Calculated properties

- gamma-MnO2 [C2/m], (001) surface, 10.5 Å film: DFT (PBEsol) (remark: not the ground state; doubtful) work function φ 6.7 eV [experiment: MnO2 (β, P42/mnm): work function = 5.38 eV (pyrolytic, n-type, high vacuum after heat treatment)]
- Y2RuFeSi2 [P-4m2], Pb substituting for Si, 1 in 8: TM N(E) within ~0.4 eV of EF 0.760 states/eV per atom
- copper indium telluride (100) surface [Pmn21], 6.6 Å film: HISS+SOC E_vac − E_CBM 4.1 eV
- Pt2Pd8Bi [C2/m], (100) surface, 20.7 Å film: optPBE-vdW N(E) within ~0.2 eV of EF 1.289 states/eV per atom
- Ti8Al3 [C2/m], Zn_Al defect (next to 12 Ti), 1 in 9: r2SCAN+D3(BJ)-ATM ΔE_sub 0.6 eV
- CaInVF6 [P312], neutral F_i defect, 27-atom cell: hybrid DFT (HSE06) calculated E_LUMO − E_HOMO 0.000 eV, total magnetic moment per cell 5 μB, maximum local spin moment 1.469 μB
- AuIn, slab model of the (001) surface, about 13 Å thick, with Pd for the outermost In: hybrid DFT (HSE06) work function φ 4.6 eV
- NbSiSb [P4/nmm], (100) surface, 3.6 Å film: PBEsol+DMFT calculated band-gap energy 0.0 eV
- SrCuGe [I41md]: PET-OMat-S (machine-learned potential) V/N 23 Å³/atom
- Ga2Al2P3As [Cmm2]: hybrid DFT (HSE06) bulk elastic modulus 84 GPa
- TaSi2C3 [I-4m2], (100) surface, 9.5 Å film: MS1 (remark: doubtful: it includes the strain energy of another functional's geometry) surface formation energy 1.8 J/m²
- 2H-cuprous aluminate [P63/mmc], Ta_Cu defect, 25% Ta: r2SCAN+rVV10 calculated E_LUMO − E_HOMO 0.000 eV